DFT results

body-centered cubic Li / PBEsol / electronic DOS in a window of about ±0.2 eV centered on the Fermi energy 0.482 states/eV per atom / average Fermi velocity 8.330 10⁵ m/s / Voigt–Reuss–Hill shear modulus 4.18 GPa / isotropic Young's modulus in the Voigt–Reuss–Hill (VRH) scheme 11.36 GPa / C<sub>11</sub> 14.50 GPa / C<sub>12</sub> 13.05 GPa; vs experiment: shear modulus 4.22 GPa, Young's modulus 11.5 GPa (bcc), C11 13.5 GPa (cubic, single crystal, 298 K, adiabatic), C12 11.44 GPa (bcc, single crystal, 298 K)
CsCl-type LiAg (Pm-3m, #221), +1% equibiaxial strain in (110) / PBEsol / electronic DOS in a window of about ±0.2 eV centered on the Fermi energy 0.294 states/eV per atom / average Fermi velocity 10.15 10⁵ m/s / isotropically averaged Drude plasma energy 7.646 eV / directionally averaged resistivity–mean free path product 9.403 10⁻¹⁶ Ω m² / E<sub>strain</sub> 0.621 meV per atom / average of the two in-plane principal stresses (tension taken as positive) 0.680 GPa
NbMoRhAl (P4mm) / PBEsol+SOC / electronic DOS in a window of about ±0.2 eV centered on the Fermi energy 0.828 states/eV per atom / average Fermi velocity 2.764 10⁵ m/s
B2 RuAl (Pm-3m), -0.8% uniaxial strain along [110] / PBEsol / electronic DOS in a window of about ±0.2 eV centered on the Fermi energy 0.767 states/eV per atom / average Fermi velocity 5.715 10⁵ m/s / isotropically averaged Drude plasma energy 7.939 eV / directionally averaged resistivity–mean free path product 5.458 10⁻¹⁶ Ω m² / E<sub>strain</sub> 0.821 meV per atom / longitudinal stress in uniaxial tension (+) or compression (−) -2.526 GPa
body-centered cubic Ta / optB88-vdW / electronic DOS in a window of about ±0.2 eV centered on the Fermi energy 1.366 states/eV per atom / average Fermi velocity 5.888 10⁵ m/s
L12 YIn<sub>3</sub>, +0.5% equibiaxial strain in (001) / LDA / electronic DOS in a window of about ±0.2 eV centered on the Fermi energy 0.438 states/eV per atom / average Fermi velocity 7.184 10⁵ m/s / E<sub>strain</sub> 0.495 meV per atom / average of the two in-plane principal stresses (tension taken as positive) 0.724 GPa
B2 CoAl (Pm-3m, #221), +0.8% equibiaxial strain in (001) / PBE / electronic DOS in a window of about ±0.2 eV centered on the Fermi energy 0.461 states/eV per atom / average Fermi velocity 3.038 10⁵ m/s / isotropically averaged Drude plasma energy 3.923 eV / in-plane Drude plasma frequency 3.943 eV / ħω_p,c 3.883 eV / directionally averaged resistivity–mean free path product 17.35 10⁻¹⁶ Ω m²
cubic Hf<sub>3</sub>BPb (Pm-3m, #221) / LDA / electronic DOS in a window of about ±0.2 eV centered on the Fermi energy 0.532 states/eV per atom
rhombohedral Ni<sub>3</sub>Se<sub>2</sub> (R32, #155), lattice fixed to that of Ni<sub>3</sub>S<sub>2</sub> / PBEsol / electronic DOS in a window of about ±0.2 eV centered on the Fermi energy 0.336 states/eV per atom
trigonal TiTaN (P3m1, #156), lattice fixed to that of TiWN / RPBE / electronic DOS in a window of about ±0.2 eV centered on the Fermi energy 0.261 states/eV per atom / average Fermi velocity 4.009 10⁵ m/s
tetragonal MoSiC<sub>2</sub> (P-4m2, #115) / PBE / electronic DOS in a window of about ±0.2 eV centered on the Fermi energy 0.694 states/eV per atom / average Fermi velocity 3.790 10⁵ m/s
CaF2-type NiSi<sub>2</sub>, at 4 gigapascals / PBE / electronic DOS in a window of about ±0.2 eV centered on the Fermi energy 0.293 states/eV per atom / average Fermi velocity 6.685 10⁵ m/s